First-principles data

HISS predicts that an O vacancy with 2 Al in place of 2 Hf beside it near the interface of monoclinic HfO2(001) on amorphous SiO2 (0.2 Å into the monoclinic HfO2 from interface 1) (remark: one site in one model; includes a wider rearrangement of the stack; the same calculation in HSE06 missed its lab check) has a trap level Et(-1/-2) above EV of monoclinic HfO2 of 5.16 eV.